Calculated properties

At the PBE0-D3(BJ) level, the gas-phase reaction CdCl → Cd + Cl shows a bond strength as the dissociation enthalpy at T = 298 K of 199.9 kJ/mol and an entropy change of the reaction at 298 K and 1 bar of 80 J/(mol K).

According to ωB97M-V//PBE0-D3(BJ), the gas-phase reaction In(CH2Ph)Cl2 → InCl2 + CH2Ph (remark: not checked against measurements) has a bond strength as the dissociation enthalpy at T = 298 K of 209.8 kJ/mol, a reaction free energy at 298 K and 1 bar of 159 kJ/mol, a reaction free energy at 500 K and 1 bar of 120 kJ/mol and a reaction free energy at 700 K and 1 bar of 82 kJ/mol.

According to ωB97M-V//PBE0-D3(BJ), the gas-phase reaction AlCl(NMe2)2 → AlCl(NMe2) + NMe2 (remark: not checked against measurements) has a bond strength as the dissociation enthalpy at T = 298 K of 388.5 kJ/mol, a reaction free energy at 298 K and 1 bar of 331 kJ/mol, a reaction free energy at 500 K and 1 bar of 291 kJ/mol and a reaction free energy at 700 K and 1 bar of 252 kJ/mol.

According to PBE0-D3(BJ), the gas-phase reaction Ru(tfac)2 → Ru(tfac) + tfac (tfac: trifluoroacetylacetonato) (remark: not checked against measurements; a ground state's spin is unsure) has a bond strength as the dissociation enthalpy at T = 298 K of 443.3 kJ/mol and an entropy change of the reaction at 298 K and 1 bar of 220 J/(mol K).

At the ωB97M(2)//PBE0-D3(BJ) level, the gas-phase reaction VOF3 → VOF2 + F shows a bond strength as the dissociation enthalpy at T = 298 K of 497.6 kJ/mol.

At the ωB97M(2)//PBE0-D3(BJ) level, the gas-phase reaction AsFCl2 → AsCl2 + F shows a bond strength as the dissociation enthalpy at T = 298 K of 441.4 kJ/mol.

At the ωB97M-V//PBE0-D3(BJ) level, the gas-phase reaction Ti(NHEt)(NMe2)3 → Ti(NMe2)3 + NHEt (remark: not checked against measurements; unsure, as CCSD(T) disagrees) shows a bond strength as the dissociation enthalpy at T = 298 K of 338.1 kJ/mol, a reaction free energy at 298 K and 1 bar of 285 kJ/mol, a reaction free energy at 500 K and 1 bar of 247 kJ/mol and a reaction free energy at 700 K and 1 bar of 209 kJ/mol.

According to ωB97M(2)//PBE0-D3(BJ), the gas-phase reaction Li(EtCp) → Li + EtCp (remark: not checked against measurements) has a bond strength as the dissociation enthalpy at T = 298 K of 345.7 kJ/mol.

According to ωB97M-V//PBE0-D3(BJ) in PySCF, the gas-phase reaction AsH2(NH2) → AsH2 + NH2 (remark: not checked against measurements) has a bond strength as the dissociation enthalpy at T = 298 K of 273.5 kJ/mol.

At the CCSD(T)//PBE0-D3(BJ) level, the gas-phase reaction HfCl3(OSiH3) → HfCl3 + OSiH3 (remark: not checked against measurements) shows a bond strength as the dissociation enthalpy at T = 298 K of 595.0 kJ/mol.

According to ωB97M(2)//PBE0-D3(BJ), the gas-phase reaction SnI2 → SnI + I (remark: spin-orbit coupling is treated only roughly) has a bond strength as the dissociation enthalpy at T = 298 K of 253.5 kJ/mol.

According to PBE0-D3(BJ), the gas-phase reaction AlBr3(AsH3) → AlBr3 + AsH3 (remark: this method missed its lab check) has a bond strength as the dissociation enthalpy at T = 298 K of 67.4 kJ/mol and an entropy change of the reaction at 298 K and 1 bar of 142 J/(mol K).

At the CCSD(T)//PBE0-D3(BJ) level, the gas-phase reaction ReMe(CO)5 → ReMe(CO)4 + CO (remark: not checked against measurements) shows a bond strength as the dissociation enthalpy at T = 298 K of 151.9 kJ/mol.

According to ωB97M-V//PBE0-D3(BJ), the gas-phase reaction SeEt2 → SeEt + Et has a bond strength as the dissociation enthalpy at T = 298 K of 261.9 kJ/mol, a reaction free energy at 298 K and 1 bar of 204 kJ/mol, a reaction free energy at 500 K and 1 bar of 164 kJ/mol and a reaction free energy at 700 K and 1 bar of 125 kJ/mol.

According to ωB97M(2)//PBE0-D3(BJ), the gas-phase reaction PdCp(allyl) → PdCp + allyl (remark: not checked against measurements; a structure keeps a stray imaginary mode) has a bond strength as the dissociation enthalpy at T = 298 K of 327.0 kJ/mol.

At the CCSD(T)//PBE0-D3(BJ) level, the gas-phase reaction SiH3(NEtMe) → SiH2(NEtMe) + H shows a bond strength as the dissociation enthalpy at T = 298 K of 372.8 kJ/mol.

According to CCSD(T)//PBE0-D3(BJ), the gas-phase reaction NbF4(OtBu) → NbF4 + OtBu (remark: not checked against measurements) has a bond strength as the dissociation enthalpy at T = 298 K of 409.3 kJ/mol.

According to CCSD(T)//PBE0-D3(BJ), the gas-phase reaction SnF4(PH3) → SnF4 + PH3 (remark: not checked against measurements) has a bond strength as the dissociation enthalpy at T = 298 K of 48.8 kJ/mol.

At the PBE0-D3(BJ) level, the gas-phase reaction CH2I2 → CHI2 + H shows a bond strength as the dissociation enthalpy at T = 298 K of 387.3 kJ/mol and an entropy change of the reaction at 298 K and 1 bar of 124 J/(mol K).

At the ωB97M-V//PBE0-D3(BJ) level, the gas-phase reaction Sn(NiPr2)4 → Sn(NiPr2)3 + NiPr2 (remark: not checked against measurements) shows a bond strength as the dissociation enthalpy at T = 298 K of 209.1 kJ/mol, a reaction free energy at 298 K and 1 bar of 135 kJ/mol, a reaction free energy at 500 K and 1 bar of 86 kJ/mol and a reaction free energy at 700 K and 1 bar of 39 kJ/mol.

According to r2SCAN-D4//PBE0-D3(BJ), the gas-phase reaction PMe2(OtBu) → PMe2 + OtBu (remark: not checked against measurements) has a bond strength as the dissociation enthalpy at T = 298 K of 328.5 kJ/mol.

At the r2SCAN-D4//PBE0-D3(BJ) level, the gas-phase reaction Zr(NMe2)3(Me-amd) → Zr(NMe2)2(Me-amd) + NMe2 (Me-amd: N,N'-dimethylacetamidinato) (remark: not checked against measurements) shows a bond strength as the dissociation enthalpy at T = 298 K of 327.2 kJ/mol.

According to CCSD(T)//PBE0-D3(BJ), the gas-phase reaction HfCl → Hf + Cl (remark: not checked against measurements; spin-orbit coupling is treated only roughly) has a bond strength as the dissociation enthalpy at T = 298 K of 472.5 kJ/mol.

According to PBE0-D3(BJ), the gas-phase reaction TaCl5(thf) → TaCl5 + THF (thf: tetrahydrofuran) (remark: not checked against measurements) has a bond strength as the dissociation enthalpy at T = 298 K of 95.6 kJ/mol and an entropy change of the reaction at 298 K and 1 bar of 175 J/(mol K).